Simulation summary

Crystal  Space group  Functional  Net magnetic moment [μB per atom]
La₂C₂F  C2/c, monoclinic  r2SCAN+rVV10  0.0
KZnSb  P6̄m2, hexagonal  r²SCAN  0.0